DFT results

Gd<sub>3</sub>GaO<sub>6</sub> (110)/Si<sub>2</sub>N<sub>2</sub>O (100) interface, lattice match 2 by r2SCAN+rVV10 → d<sub>min</sub> (film–substrate) 1.62 Å
Ir (110)/trigonal La<sub>2</sub>O<sub>3</sub> (0001) interface by r2SCAN+rVV10 → d<sub>min</sub> (film–substrate) 2.06 Å, interface dipole Δ 1.23 eV
P63/mmc Re(10-10) on Pbca PdSe2(001) by r2SCAN+rVV10 → d<sub>min</sub> (film–substrate) 2.40 Å, interface dipole Δ 0.109 eV
Pm-3m ScAl3(110) on Pm-3m TlBr(110) by r2SCAN+rVV10 → d<sub>min</sub> (film–substrate) 2.89 Å, interface dipole Δ -0.390 eV
LaZn (100)/orthorhombic perovskite BaTiO<sub>3</sub> (100) interface by r2SCAN+rVV10 → d<sub>min</sub> (film–substrate) 2.49 Å, interface dipole Δ -0.995 eV
TiRu (111)/hexagonal CdS (0001)A interface, lattice match 3 by r2SCAN+rVV10 → d<sub>min</sub> (film–substrate) 2.35 Å, interface dipole Δ -0.0907 eV
Fm-3m Th(100) on P63/mmc Na3As(0001) by r2SCAN+rVV10 → d<sub>min</sub> (film–substrate) 3.10 Å, interface dipole Δ 1.72 eV
Hf (0001)/hexagonal MoTe<sub>2</sub> (0001) interface by r2SCAN+rVV10 → d<sub>min</sub> (film–substrate) 2.92 Å, interface dipole Δ 0.312 eV
IrO<sub>2</sub> (100)/SiO<sub>2</sub> (101) (I-42d) interface by r2SCAN+rVV10 → d<sub>min</sub> (film–substrate) 1.63 Å
Ta<sub>2</sub>AlC (0001)/Bi<sub>2</sub>Se<sub>3</sub> (0001) interface by r2SCAN+rVV10 → d<sub>min</sub> (film–substrate) 2.55 Å, interface dipole Δ 0.133 eV
Cu (110)/PbSe (110) interface, lattice match 2 by r2SCAN+rVV10 → d<sub>min</sub> (film–substrate) 2.40 Å, interface dipole Δ 0.135 eV
ZrIr<sub>3</sub> (111)/GaAsO<sub>4</sub> (0001) interface by r2SCAN+rVV10 → d<sub>min</sub> (film–substrate) 2.06 Å, interface dipole Δ -0.0203 eV
Co<sub>2</sub>MnGa (100)/BeO (10-10) interface by r2SCAN+rVV10 → d<sub>min</sub> (film–substrate) 2.03 Å, interface dipole Δ 0.571 eV
Ni<sub>3</sub>Se<sub>2</sub> (10-11)/AgLaOS (001) interface, lattice match 4 by r2SCAN+rVV10 → d<sub>min</sub> (film–substrate) 2.55 Å
PtTe<sub>2</sub> (0001)/Cu<sub>3</sub>AsS<sub>4</sub> (010) interface by r2SCAN+rVV10 → d<sub>min</sub> (film–substrate) 2.75 Å, interface dipole Δ -0.303 eV
FeAl<sub>3</sub>Si<sub>2</sub> (001)/RbDyO<sub>2</sub> (0001) interface by r2SCAN+rVV10 → d<sub>min</sub> (film–substrate) 3.62 Å, interface dipole Δ 3.18 eV